Simulation summary

At the HISS level, tetragonal HfCrN in No. 129 shows a calculated bandgap of 0.00 eV. At the PET-OMat-S (machine-learned potential) level, monoclinic LaZnHfAs₃ in No. 11 shows a ΔH_f of -0.92 eV/atom. At the r2SCAN+SOC level, tetragonal Au₂HgGeTe₄ in No. 121 (ε_[100] = -0.5%, uniaxial) shows an electronic DOS in a window of about ±0.2 eV centered on the Fermi energy of 0.099 states/eV per atom. At the PBEsol level, orthorhombic Pd₃Cu₅ in No. 65 (+2.4% strain along the [001] axis, no transverse cell relaxation) shows a calculated bandgap of 0.00 eV. At the r2SCAN level, orthorhombic ordered In₀.₆Ga₀.₄As₀.₂P₀.₈ in No. 44 shows a hole effective mass (harmonic mean over directions) of 0.183 m_0. According to PET-OMAD-S (machine-learned potential), monoclinic Cs₂TiCl₄Br₂ in No. 12 has a G_VRH of 5.43 GPa, a modulus of elasticity (Hill average) of 14.06 GPa, a polycrystalline Poisson's ratio ν (Hill average) of 0.294, a longitudinal sound velocity v_l (polycrystalline) of 2.231 km/s, a transverse wave speed c_T in a polycrystalline solid of 1.206 km/s and a Debye characteristic temperature from elastic data of 128.4 K. At the PET-OMAD-S (machine-learned potential) level, triclinic GaSbSSe₃ in No. 1 shows a lowest zone-center optical phonon frequency (negative if imaginary) of 32.37 cm⁻¹. According to PET-OMat-S (machine-learned potential), tetragonal Ti₅S₄ in No. 87 has a mean atomic volume of 16.6 Å³ per atom.